Simulation summary

HSE06 run on ferroelectric LiTaO3 (space group R3c), Sb substituting for Li, 1 in 14 finished: calculated width of the largest electronic gap close to E_F = 3.311 eV, calculated HOMO-LUMO energy gap ΔE_HL = 0.000 eV; vs observed: undoped LiTaO3 (R3c): band gap = 4.7 eV
WC run on As2Li3Y (space group C2/m), Se(As) defect, 1 in 8 finished: calculated width of the largest electronic gap close to E_F = 0.247 eV, calculated HOMO-LUMO energy gap ΔE_HL = 0.000 eV
HSE06 run on InGa3AlN5 (space group Imm2), neutral Al vacancy, 50-atom cell (remark: doubtful) finished: calculated width of the largest electronic gap close to E_F = 0.771 eV
DD-RSH-CAM run on Al5GaP6 (space group R3) finished: calculated width of the largest electronic gap close to E_F = 2.716 eV, calculated HOMO-LUMO energy gap ΔE_HL = 2.716 eV